Simulation summary

sapphire (aluminum(III) oxide), (Zn_Al–C_Al) defect complex, charge -1, spin 1/2, about C1 symmetry, nucleus: O with 1 C at 1.39 Å and 3 Al at 1.95 to 2.22 Å, 1.39 Å from the atom with the most spin
functional: r2SCAN on HSE06 geometries
remark: in a test radical the isotropic part was over 25% off the all-electron value
isotropic hyperfine parameter a for ¹⁷O: -23.0 MHz
anisotropic ¹⁷O hyperfine coupling constant b (A∥ = a + 2b): -14.3 MHz

monoclinic hafnium(IV) oxide, (Nb_Hf–C_O) defect complex, charge +2, spin 1/2, on the O site with 3 Hf at a mean 2.08 Å, about C1 symmetry, nucleus: O with 1 C at 1.40 Å, 1 Nb at 2.19 Å and 2 Hf at 2.23 to 2.24 Å, 1.4 Å from the atom with the most spin
functional: DD-PBE0 on HSE06 geometries
isotropic hyperfine parameter a for ¹⁷O: -9.81 MHz
anisotropic ¹⁷O hyperfine coupling constant b (A∥ = a + 2b): -12.7 MHz
¹⁷O CQ: -6.55 MHz
atomic spin population (Voronoi partitioning): 0.078 electrons

monoclinic zirconium(IV) oxide, point defect Mn_Zr, charge +1, spin 2, about C1 symmetry, nucleus: O with 1 Mn at 1.87 Å and 2 Zr at 2.10 Å, 1.87 Å from the atom with the most spin
functional: PBEsol on HSE06 geometries
isotropic hyperfine parameter a for ¹⁷O: -0.17 MHz
anisotropic ¹⁷O hyperfine coupling constant b (A∥ = a + 2b): 3.22 MHz
¹⁷O CQ: -3.51 MHz
atomic spin population (Voronoi partitioning): 0.057 electrons

beta-gallium sesquioxide (C2/m), (Hf_Ga–Be_Ga) defect complex, charge +1, spin 1/2, on the Ga site with 4 O at a mean 1.84 Å and the Ga site with 6 O at a mean 2.00 Å, about C1 symmetry, nucleus: O with 1 Be at 1.61 Å and 2 Ga at 1.83 to 1.95 Å, 2.67 Å from the atom with the most spin
functional: DFT-HSE06
isotropic hyperfine parameter a for ¹⁷O: -2.68 MHz
anisotropic ¹⁷O hyperfine coupling constant b (A∥ = a + 2b): -3.92 MHz
¹⁷O CQ: 5.52 MHz
η_EFG: 0.43
atomic spin population (Voronoi partitioning): 0.020 electrons
s-projected spin magnetization within the atom's PAW sphere: 0.001 electrons

cubic yttrium sesquioxide (Ia-3), (H_i–Ge_Y) defect complex, charge -1, spin 1/2, on the Y site with 6 O at a mean 2.28 Å, about C1 symmetry, nucleus: O with 1 Ge at 1.93 Å and 3 Y at 2.24 to 2.41 Å, 1.93 Å from the atom with the most spin
functional: PBEsol on HSE06 geometries
remark: this charge is never the stable one
isotropic hyperfine parameter a for ¹⁷O: 0.02 MHz
anisotropic ¹⁷O hyperfine coupling constant b (A∥ = a + 2b): -7.84 MHz
¹⁷O CQ: -2.57 MHz
atomic spin population (Voronoi partitioning): 0.055 electrons

rutile titanium(IV) oxide, point defect Pt_Ti, charge +2, spin 1, about C1 symmetry, nucleus: O with 1 Pt at 1.91 Å and 2 Ti at 2.14 to 2.16 Å, with the most spin, mean of 2 alike
functional: r2SCAN on HSE06 geometries
remark: in a test radical the isotropic part was over 25% off the all-electron value
isotropic hyperfine parameter a for ¹⁷O: -28.7 MHz
anisotropic ¹⁷O hyperfine coupling constant b (A∥ = a + 2b): -36.0 MHz

bixbyite In2O3 (Ia-3), N on O's site, charge +2, spin 1/2, about C1 symmetry, nucleus: O with 4 In at 2.09 to 2.29 Å, 3.23 Å from the atom with the most spin
functional: PBEsol on HSE06 geometries
isotropic hyperfine parameter a for ¹⁷O: -6.89 MHz
anisotropic ¹⁷O hyperfine coupling constant b (A∥ = a + 2b): -5.13 MHz
¹⁷O CQ: -1.33 MHz
atomic spin population (Voronoi partitioning): 0.032 electrons

hafnium zirconate (Pc), (Sc_Hf–C_O) defect complex, polar orthorhombic phase, Hf and Zr in alternate (001) planes, charge +2, spin 1/2, on the O site with 1 Hf and 2 Zr at a mean 2.11 Å, about C1 symmetry, nucleus: O with 1 C at 1.36 Å, 1 Sc at 2.17 Å, 1 Hf at 2.21 Å and 1 Zr at 2.60 Å, 1.36 Å from the atom with the most spin
functional: DFT-HSE06
isotropic hyperfine parameter a for ¹⁷O: -13.4 MHz
anisotropic ¹⁷O hyperfine coupling constant b (A∥ = a + 2b): -19.5 MHz
¹⁷O CQ: -7.37 MHz
η_EFG: 0.69
atomic spin population (Voronoi partitioning): 0.112 electrons
s-projected spin magnetization within the atom's PAW sphere: 0.002 electrons

argutite (germanium(IV) oxide), point defect Ni_Ge, charge -2, spin 1, about D2h symmetry, nucleus: O with 2 Ge at 1.80 Å and 1 Ni at 2.00 Å, 2.0 Å from the atom with the most spin, mean of 2 alike
functional: r2SCAN on HSE06 geometries
remark: in a test radical the isotropic part was over 25% off the all-electron value
isotropic hyperfine parameter a for ¹⁷O: -38.1 MHz
anisotropic ¹⁷O hyperfine coupling constant b (A∥ = a + 2b): -3.62 MHz